amorphous InGaZnO4 network, reaction In-O + HF → In-F + H-O of one molecule with one In-O bond, at one 2.2 Å bond picked for a low transition state, with the attacked In bonded to 5 O, and the leaving O to 2 Zn and 2 In at angles of 103°, 104° and 105° to the bond, in the product | r²SCAN+rVV10 (remark: a learned potential made the glass; other bonds change too; the molecule falls apart with no barrier) | Bader charge of the attacked In: 1.95 e | Bader charge of the leaving O: -1.26 e | Bader charge of the molecule's F: -0.80 e | Bader charge of the transferred H: 0.63 e